Simulation summary

crystal  symmetry  system  functional  result
Co2NiSi6  P-3m1  -  DFT (PBEsol)  volume 12.6 Å³/atom
IrPt3Ge2Si2  Pm  +2% isotropic strain within the (001) plane  PET-MAD-S 1.6 (machine-learned potential)  volume 15.9 Å³/atom
ordered ZnS0.75Se0.25  P3m1  +1.2% [0001]/[1-100] shear strain  Stillinger-Weber (force field)  energy relative to the unstrained cell 0.252 meV/atom; shear stress 0.336 GPa
AlOCl  -  sheet  DFT (PBEsol)  electron affinity 2.01 eV
YAlPAs  R3m  on the lattice of InAlPAs  GW (G0W0 from PBE)  computed band gap 2.15 eV
ordered TiSe0.5S0.5  Pmm2  +3.6% biaxial strain parallel to (010), zero out-of-plane strain  DFT (PBE)  energy relative to the unstrained cell 38.63 meV/atom; mean in-plane stress, positive in tension 9.756 GPa
PtNiGeSi  P21/m  +2.25% [001]/[010] shear strain  DFT (PBE)  density of states within about 0.2 eV of the Fermi level 0.372 states/eV per atom; energy relative to the unstrained cell 1.391 meV/atom; shear stress 1.323 GPa
ordered Cd0.5Zn0.5Cl2  -  sheet, biaxial strain ε∥ = +0.5%  DFT (PBE)  ionization potential 7.90 eV
HgSbS2  R-3m  -  r2SCAN meta-GGA  density of states within about 0.2 eV of the Fermi level 0.475 states/eV per atom; mean Fermi velocity 6.440 10⁵ m/s
NaLi2Sc3N3Cl3  Cm  +2.4% biaxial strain parallel to (010), zero out-of-plane strain  DFT (PBEsol)  energy relative to the unstrained cell 7.348 meV/atom; mean in-plane stress, positive in tension 3.137 GPa
SnGe3Te4  Pm  +2% biaxial strain in the (001) plane  rev-vdW-DF2  lattice constant a 4.668 Å; lattice constant b 4.351 Å; lattice constant c 11.82 Å; density 5.857 g/cm³; mean distance to the nearest neighbour 2.814 Å; shortest distance from Te to its first shell of neighbours 2.764 Å
Sn2Ge3SiN8  C2  -  PBE0@PBE  computed band gap 3.06 eV
V2N  R-3m  -  PET-OMAD-S (machine-learned potential)  volume 10.3 Å³/atom
PtHgSeTe  P4/mmm  -  DFT (PBEsol)  density of states within about 0.2 eV of the Fermi level 0.498 states/eV per atom; mean Fermi velocity 9.017 10⁵ m/s
HfTe2  P-3m1  -  PBE+D3(BJ)  volume 28.7 Å³/atom
B2 W0.5Mo0.5  Pm-3m  -  DFT (PBEsol)  density of states within about 0.2 eV of the Fermi level 0.520 states/eV per atom; mean Fermi velocity 6.401 10⁵ m/s; Drude plasma energy (mean over directions) 7.675 eV; resistivity times mean free path, ρλ (mean over directions) 6.981 10⁻¹⁶ Ω m²